Task: estimate the optB86b-vdW on r2SCAN geometries result for dissolved Ag in MoC [P-6m2] (rich limits set by the pure elements or spontaneous vacancies, ignoring other compounds) (remark: not checked against measurements).
Answer: equilibrium activation energy of diffusion as an interstitial, from its most stable site (Mo-rich) 8.00 eV and equilibrium activation energy of diffusion as an interstitial, from its most stable site (C-rich) 8.45 eV

Q: What does optB86b-vdW on r2SCAN geometries give for Ir solute in hexagonal niobium(III) nitride [P-6m2, #187] (chemical potentials bounded by the elemental phases or spontaneous vacancy formation, competing compounds not considered) (remark: not checked against measurements)?
A: The equilibrium activation energy of diffusion as an interstitial, from its most stable site (Nb-rich) is 8.42 eV and the equilibrium activation energy of diffusion as an interstitial, from its most stable site (N-rich) is 11.09 eV.

Task: estimate the r2SCAN result for Ga solute in orthorhombic rhodium monosilicide [Pnma, #62] (chemical potentials bounded by the elemental phases or spontaneous vacancy formation, competing compounds not considered) (remark: not checked against measurements).
Answer: equilibrium activation energy of diffusion as an interstitial, from its most stable site (Rh-rich) 3.98 eV and equilibrium activation energy of diffusion as an interstitial, from its most stable site (Si-rich) 2.29 eV

Task: estimate the r2SCAN result for Ge solute in orthorhombic zirconium disilicide [Cmcm, #63] (chemical potentials bounded by the elemental phases or spontaneous vacancy formation, competing compounds not considered) (remark: not checked against measurements).
Answer: equilibrium activation energy of diffusion as an interstitial, from its most stable site (Zr-rich) 5.44 eV and equilibrium activation energy of diffusion as an interstitial, from its most stable site (Si-rich) 4.65 eV

Task: estimate the RPBE on r2SCAN geometries result for dissolved Cd in NiSi [Pnma] (rich limits set by the pure elements or spontaneous vacancies, ignoring other compounds) (remark: not checked against measurements).
Answer: equilibrium activation energy of diffusion as an interstitial, from its most stable site (Ni-rich) 4.74 eV and equilibrium activation energy of diffusion as an interstitial, from its most stable site (Si-rich) 3.81 eV

Task: estimate the r2SCAN result for V solute in cubic ruthenium monosilicide [Pm-3m, #221] (chemical potentials bounded by the elemental phases or spontaneous vacancy formation, competing compounds not considered) (remark: not checked against measurements; the lone guest isn't fully relaxed; this route is in doubt).
Answer: equilibrium activation energy of diffusion as an interstitial, from its most stable site (Ru-rich) 7.25 eV and equilibrium activation energy of diffusion as an interstitial, from its most stable site (Si-rich) 7.52 eV

Task: estimate the PBEsol on r2SCAN geometries result for dissolved In in IrO2 [P42/mnm] (rich limits set by the pure elements or spontaneous vacancies, ignoring other compounds) (remark: not checked against measurements; this route is in doubt).
Answer: equilibrium activation energy of diffusion as an interstitial, from its most stable site (Ir-rich) 6.01 eV and equilibrium activation energy of diffusion as an interstitial, from its most stable site (O-rich) 8.67 eV

Task: estimate the RPBE on r2SCAN geometries result for dissolved Ta in Mo3Si [Pm-3n] (rich limits set by the pure elements or spontaneous vacancies, ignoring other compounds) (remark: not checked against measurements).
Answer: equilibrium activation energy of diffusion as an interstitial, from its most stable site (Mo-rich) 8.90 eV and equilibrium activation energy of diffusion as an interstitial, from its most stable site (Si-rich) 9.31 eV